Calculated properties

1. BaSrAl4O8 in P2_1: r²SCAN magnetic moment per atom 0.00 Bohr magnetons per atom